Crystal & Space group & Functional & Result \\
\hline
Cr4AuS8 & F-43m, no. 216 & r²SCAN & mean Bader basin volume (Au) 22.7 Å³; mean Bader basin volume (Cr) 9.4 Å³; mean Bader basin volume (S) 22.8 Å³ \\
RbInAl2Cl8 & R-3 & r2SCAN+rVV10 & electron density of states mass 0.73 m_e; effective density of conduction states at 300 K 1.6e+19 per cm³; distance to the next conduction band 0.66 eV; hole mass 11 m_e; hole density of states mass 17 m_e; effective density of valence states at 300 K 1.8e+21 per cm³ \\
Mg2CaSbAs & P3m1, no. 156 & r2SCAN+rVV10 & energy above hull 24 meV/atom; cohesive energy 3.33 eV/atom; density 3.71 g/cm³; formation energy with spin-orbit coupling -0.984 eV/atom \\
ScCsGeCl6 & P312, no. 149 & r2SCAN+rVV10 & distance to the next valence band 1.33 eV \\
ScAgBi2 & P4/mmm & r²SCAN & nearest neighbours (Ag–Bi) 3.18 Å; nearest neighbours (Sc–Bi) 3.18 Å \\
AgPt2Mg5 & Pbam, no. 55 & r²SCAN & states at Fermi level with spin-orbit coupling 0.28 per eV per atom \\
C10H16N2O8 & P-1, no. 2 & r2SCAN+rVV10 & distance to the next valence band 0.02 eV \\
Nb4Mn6MgO18 & P3, no. 143 & r2SCAN+U & energy above hull 86 meV/atom; density 4.92 g/cm³ \\